{"compound": "fluorinated monoclinic HfO2(001), with 7.6 bridging F per nm²", "system": "S atom (bonded to H and C, and to Hf of the surface; donating an H bond to O) of intact adsorbed EtSH, coverage 0.95 per nm²", "method": "PBEsol ΔSCF on r2SCAN+rVV10 geometries", "remark": "not checked against measurements; one of several forms of this termination; the surface is metastable, as it has a lower form", "core-level S 2p3/2 binding-energy shift (relative to S bonded to H and C in gaseous EtSH) [eV]": -0.10}
{"compound": "Se-doped SiGe (F-43m, 3.7×10²⁰ cm⁻³, 1.56% of Ge sites substituted)", "system": "atomically ordered alloy, neutral dopants on a regular lattice, r2SCAN cell of the dopant-free crystal, SOC off", "method": "TASK on r2SCAN geometries", "remark": "not checked against measurements; its carriers are neither clearly free nor bound", "energy of the conduction valley at L relative to the band edge (undoped host) [eV]": 0.541}
{"compound": "AlN(10-10), with one OH on each top Al and one H on each top N", "system": "band of the N-H stretch of weakly hydrogen-bonded NH bonded to three Al (2 modes per cell) at the reacting site before the step O-H* + MoO2Cl2 → O-MoO2Cl* + HCl, 0.9 nm² cell", "method": "DFT-PBEsol", "remark": "not checked against measurements", "infrared intensity (per cell, field normal to the surface) [km/mol]": 42}
{"compound": "reaction Ti(CH3CH(CH3)O)* + H* → Ti* + CH3CH(CH3)OH* on Si/Ti-terminated Ti5Si3(0001)", "method": "optB88-vdW//rev-vdW-DF2", "remark": "this method puts whole depositions too far uphill; the program warned about an electronic state", "reaction energy (each species adsorbed separately) [eV]": 2.51}
{"compound": "h-BN", "space_group": "P63/mmc", "system": "C on B's site next to a vacancy of B, at the measured lattice, charge 0, Cs symmetry, local vibrational mode: the only one, mainly a stretch of N-C", "method": "DFT-r2SCAN", "remark": "may lie within the host's longitudinal optical band", "share of the mode's kinetic energy (on the defect's C)": 0.38, "share of the mode's kinetic energy (on an N 1.30 Å from the defect's C)": 0.23, "share of the mode's kinetic energy (on a nearby B)": 0.07, "share of the mode's kinetic energy (on a nearby N)": 0.03, "share of the mode's kinetic energy (on an N 1.40 Å from the defect's C)": 0.02, "angle of the motion from the c axis (for the defect's C) [degrees]": 90}
{"compound": "gaseous IrMeF2", "system": "name: difluoro(methyl)iridium", "method": "G0W0@ωB97X-D3(BJ)//ωB97X-D3(BJ)", "remark": "not checked against measurements", "binding energy of occupied level 1 (counted from the highest, with levels of like energy grouped) [eV]": 9.5, "binding energy of occupied level 2 (counted from the highest, with levels of like energy grouped) [eV]": 9.8, "binding energy of occupied level 3 (counted from the highest, with levels of like energy grouped) [eV]": 10.3, "binding energy of occupied level 4 (counted from the highest, with levels of like energy grouped) [eV]": 10.5, "binding energy of occupied level 5 (counted from the highest, with levels of like energy grouped) [eV]": 10.8, "binding energy of occupied level 6 (counted from the highest, with levels of like energy grouped) [eV]": 10.8}
{"compound": "Co on Ta(110)-supported pseudomorphic bilayer W (one adatom)", "method": "DFT-PBEsol", "remark": "not checked against measurements; the added element's arrangement is assumed", "hopping diffusion barrier in the easiest direction [eV]": 0.584}
{"compound": "Lu-doped tetragonal (P42/nmc) HfO2 with Lu on 6.25% of cation sites and compensating vacancies on 1.56% of O sites", "system": "ε_xx = ε_yy = +2% referred to the polar phase's (111) plane, this phase's own lowest-energy orientation, one SQS realization, Hf30Lu2O63", "method": "DFT-PBEsol", "remark": "the same calculation in r2SCAN+rVV10 missed its lab check; the tetragonal cell is distorted, and is tetragonal only on average", "energy relative to the polar Pca21 film [meV per formula unit]": 15.3}
{"compound": "Al–N bond-breaking reaction of the AlN model cluster Al(OH)2(H2O)-NHAl(OH)2(H2O) with AcOH in water", "system": "3 additional explicit H₂O, etchant at 1 mol L⁻¹, path starting with binding of the new group at the metal center", "method": "ωB97M-V/C-PCM//B3LYP-D4", "remark": "this method missed its lab check; no saddle was found, so a constrained structure stands in for it; includes the metal's uptake of water; the metal may hold too few waters; forms with a further bridge, which can be much lower, were left out", "Gibbs energy of the second transition state relative to the separated reactants (Al-N breaks, 25 °C) [kJ/mol]": 14.6}
{"compound": "polar orthorhombic (Pca21) HfO2 with Sr on 6.25% of the cation sites and compensating vacancies on 3.12% of the O sites", "system": "(111) film at 0% biaxial strain, one quasi-random Hf30Sr2O62 cell, lowest unconstrained path found for polarization reversal in 32 formula units", "method": "DFT-PBEsol", "remark": "not checked against measurements", "switching barrier [meV per formula unit]": 26.3}
{"compound": "clean Rh(111)", "system": "ordered monolayer of the thiol C7H8S (R-SH → RS* + ½ H2, R = benzyl), 2-molecule cell, 4.02 molecules/nm²", "method": "rev-vdW-DF2", "mean number of bonds to the surface [per molecule]": 3, "mean bond length from the molecule's S to the surface's Rh [Å]": 2.46}
{"compound": "cubic Ni3Si", "space_group": "Pm-3m", "system": "interstitial molybdenum (Mo_i) diffusion", "method": "optB86b-vdW on r2SCAN geometries", "remark": "not checked against measurements", "migration barrier (in all three dimensions) [eV]": 1.42, "solution energy at the highest saddle (against bulk Mo) [eV]": 5.91}
{"compound": "Ca adatom on a free-standing 1H-WS2 monolayer with a nearest-neighbour S divacancy in the top layer", "system": "adsorption site on approach from below", "method": "r2SCAN+rVV10", "Bader charge of Ca [e]": 1.47, "Hirshfeld moment of Ca [μB]": 0.00, "net spin moment [μB]": 0.0, "shortest Ca-S distance [Å]": 2.81, "shortest Ca-W distance [Å]": 3.04}
{"compound": "half-cell reaction [WO2F2(OH)2]²⁻(aq) + e⁻ ⇌ [WO2F2(OH)2]³⁻(aq)", "method": "PBE0-D3(BJ)/SMD//B3LYP-D4 with no outer waters and a literature proton hydration energy", "remark": "the same calculation in ωB97M-V/SMD missed its lab check; the method's mean absolute error on like measurements is 0.38 V", "standard reduction potential vs SHE [V]": -2.34}
{"compound": "β-Si3N4", "space_group": "P6_3/m", "system": "interstitial phosphorus atom (P_i), q = +2, spin 1/2, defects at 1×10²⁶ m⁻³, phonon-electron scattering omitted, mean over crystal directions", "method": "HSE06 (partly with r2SCAN force constants) + T-matrix and Boltzmann transport", "remark": "the same calculation in r2SCAN missed its lab check on dopants that give free carriers; the defect's scattering is probably a little low; leaves out scattering by the defect's spin or reorientation; this method makes the pure crystal's conductivity far too high", "added thermal resistivity at 300 K [m K/kW]": 4.9}
{"compound": "the gas-phase ligand exchange TiH3F + SiH4 → TiH4 + SiH3F", "method": "transition-state theory with Eckart tunneling on CCSD(T)//ωB97X-D3(BJ)", "remark": "not checked against measurements; its basis overbinds saddles with such heavy atoms, so the barrier is probably too low", "log10 of the rate constant in cm³ molecule⁻¹ s⁻¹ (100 °C, high-pressure limit)": -26.4, "log10 of the rate constant in cm³ molecule⁻¹ s⁻¹ (200 °C, high-pressure limit)": -22.9, "log10 of the rate constant in cm³ molecule⁻¹ s⁻¹ (300 °C, high-pressure limit)": -20.8, "log10 of the rate constant in cm³ molecule⁻¹ s⁻¹ (400 °C, high-pressure limit)": -19.4}